First-principles data

Y3Ag2Al [P-3m1]
functional: PET-OMAD-S (machine-learned potential)
formation energy: -0.37 eV/atom

Mg4PdCu [I422]
functional: r2SCAN meta-GGA
formation energy: -0.31 eV/atom